DFT results

Compound & Symmetry & Case & Method & Remark & ²⁹Si isotropic hyperfine coupling constant [MHz] & Silicon-29 dipolar hyperfine coupling constant (A∥ − A_iso)/2 [MHz] \\
\hline
diamond cubic Si & Fd-3m & interstitial Rh, charge +1, spin 1, about Td symmetry, nucleus: Si with 4 Si at 2.36 Å, 6.08 Å from the atom with the most spin, mean of 24 alike & PBEsol on HSE06 geometries & not a gapped ground state in this method; the isotropic part lacks core polarization & -0.57 & -0.40 \\
3C-SiC & F-43m & Mn on Si's site, 3C polytype, charge -1, spin 2, about Cs symmetry, nucleus: Si with 4 C at 1.83 to 1.89 Å, 3.11 Å from the atom with the most spin & r²SCAN on HSE06 geometries & the isotropic part lacks core polarization & -7.13 & -0.45 \\